HfNb2WSi2 in Fmm2
functional: PET-OMAD-S (machine-learned potential)
bulk modulus: 172 GPa

Hf10Ga6C in P-31m
functional: DFT-PBEsol
bulk modulus: 134 GPa

ZnGa2S2TeSe in P1
functional: DFT-PBEsol
bulk modulus: 43 GPa

TiSb₃P in Pm, #6
functional: hybrid DFT (HSE06)
bulk modulus: 68 GPa

Ag₂Cu₃AuI₈ in C2, #5
functional: SevenNet-l3i5 (machine-learned potential)
bulk modulus: 7 GPa

Au3InBiSb in Amm2
functional: PET-OMat-S (machine-learned potential)
bulk modulus: 69 GPa

AgInSn in P2/m, #10
functional: MACE-MPA-0 (machine-learned potential)
bulk modulus: 44 GPa

Hf₂Nb₂Ti₃C₇ in R3̄m, #166
functional: DFT-PBEsol
bulk modulus: 274 GPa

Mg₂PdIn in P4/mmm, #123
functional: PET-OMAD-S (machine-learned potential)
bulk modulus: 76 GPa

Sr₂IrO₃ in Immm, #71
functional: DFT-PBEsol
bulk modulus: 122 GPa

TaWCr₂ in P4/mmm, #123
functional: PET-OMat-S (machine-learned potential)
bulk modulus: 245 GPa

Ga₂AlAsSe₃ in Cm, #8
functional: DFT-PBEsol
bulk modulus: 41 GPa

Ti₄Co₃IrAs₄ in P4̄3m, #215
functional: hybrid DFT (HSE06)
bulk modulus: 190 GPa

AgHgS in C2/m, #12
functional: DFT-PBEsol
remark: doubtful: it relaxed to a cell whose proportions differ from the given one's by over 8%
bulk modulus: 30 GPa

MnFe2Co3Ni4 in Pmm2
functional: SevenNet-0 (machine-learned potential)
bulk modulus: 185 GPa

Nb₃VTe₈ in R3̄m, #166
functional: rVV10
remark: not the ground state
bulk modulus: 33 GPa

SrPt2Si in P6222
functional: PET-OMAD-S (machine-learned potential)
bulk modulus: 126 GPa

ordered GaTe₀.₅S₂.₅ in P1, #1
functional: DFT (r2SCAN)
bulk modulus: 22 GPa

ordered Pt₃Al₀.₅In₀.₅ in Fm3̄m, #225
functional: DFT-PBEsol
bulk modulus: 240 GPa

Y₃ScGa₂Se₆ in Cm, #8
functional: DFT-PBEsol
bulk modulus: 55 GPa

Fe₃As in Pm3̄m, #221
functional: r2SCAN+rVV10
remark: doubtful
bulk modulus: 161 GPa

Sr₄PoS₃ in Pm3̄m, #221
functional: hybrid DFT (HSE06)
bulk modulus: 43 GPa

Mn2Fe5Co in P3m1
functional: MACE-MPA-0 (machine-learned potential)
bulk modulus: 184 GPa

V4CoRu3 in Im-3m
functional: HSEsol
bulk modulus: 247 GPa